First-principles data

Calculations on HfZrTiNi2Pd2As4 [No. 6] with r²SCAN (remark: metallic, and in good metals electrons carry most of the heat) yield a B/G of 2.32, a P-wave velocity V_P of 5.08 km s⁻¹, a speed of sound (transverse waves) of 2.66 km s⁻¹, an average sound velocity of 2.97 km s⁻¹, a Debye temperature of 347 K and a minimum lattice thermal conductivity of 0.89 W m-1 K-1.